Within RPBE at r2SCAN's lattice, a defect pair of a boron-on-silicon substitution and a carbon antisite on the silicon site in 4H-silicon carbide (P63mc) (4H polytype, charge 0, C1 symmetry) (remark: further local modes may be missing) is found to have a smallest bond length r(C–C) in the defect center of 1.576 angstrom and an average B–C bond length over 3 bonds to the defect B of 1.646 angstrom.